We ran r2SCAN on LaIr5 (space group P6/mmm) and found that its DOS at EF is 1.24 per eV per atom.
When ScV6Ge6 (space group P6/mmm, #191) is calculated with r2SCAN, the DOS at EF is 0.23 per eV per atom.